First-principles data

## hexagonal LiBeSb in P63mc
r2SCAN+rVV10 results
remark: another defect is cheaper
lowest formation energy of an A_B + B_A antisite defect pair: 1.69 eV

## hexagonal AlTaN2 in P63/mmc
DFT-r2SCAN results
formation energy: -1.38 eV per atom